Calculated properties

r2SCAN+rVV10 predicts that the reaction [C2H3O2]* + HfCp(OMe)3 → OMe* + [C2H3O2]Hf(C5H5)(OMe)2* (HfCp(OMe)3 = (cyclopentadienyl)trimethoxohafnium) at a full inhibitor layer of acetic acid (bound by AcOH → C2H3O2* + ½ H2; 6.7 per nm²) on bare Cu(111) slab (A = 1.48 nm² per cell) (remark: not checked against measurements; a higher saddle may lie on the way; a surface atom is drawn up, over an unknown barrier; from a constrained structure, not a true saddle) has a ΔE<sub>TS</sub> (vs. separated reactants) of 1.89 eV and an E<sub>a</sub> from the adsorbed state of 2.40 eV. ωB97M-V//r2SCAN+rVV10 predicts that the reaction HfCl4 → HfCl3* + Cl* at a full inhibitor layer of pinacolborane (bound by HBpin + H* → BC6H12O2* + H2; 3.3 per nm²), less one molecule per cell, on a-HfO<sub>2</sub> (6.7 OH/nm²) (A = 1.19 nm² per cell) (remark: not checked against measurements; one patch of a glass that a learned potential made; the top may be a constrained point on the way into the layer) has a ΔE<sub>TS</sub> (vs. separated reactants) of -0.79 eV and a shift of the transition-state energy by the inhibitor, inhibited less uninhibited surface, each at its best site of 1.76 eV. optB88-vdW//r2SCAN+rVV10 gives the reaction [C4H10O3Si]H* + RuO4 → [C4H10O3Si]ORuO2(OH)* at a full inhibitor layer of butyltrihydroxysilane (bound by Si(nBu)(OH)3 → SiC4H11O3* + ½ H2; 5.6 per nm²) on bare TiN(100) surface (A = 1.78 nm² per cell) (remark: not checked against measurements) a ΔE<sub>TS</sub> (vs. separated reactants) of 0.60 eV, an E<sub>a</sub> from the adsorbed state of 1.23 eV and an energy change of reaction from isolated reactants to adsorbed products of -1.37 eV. r2SCAN+rVV10 predicts that the reaction [C8H17S]* + HfCp(NMe2)3 → NMe2* + [C8H17S]Hf(C5H5)(NMe2)2 (HfCp(NMe2)3 = (cyclopentadienyl)tris(dimethylamido)hafnium) at a full inhibitor layer of 1-octanethiol (bound by OctSH → C8H17S* + ½ H2; 5.7 per nm²) on bare Ru(0001) slab (A = 1.57 nm² per cell) (remark: not checked against measurements; from a constrained structure, not a true saddle) has a ΔE<sub>TS</sub> (vs. separated reactants) of 9.07 eV and an E<sub>a</sub> from the adsorbed state of 9.59 eV.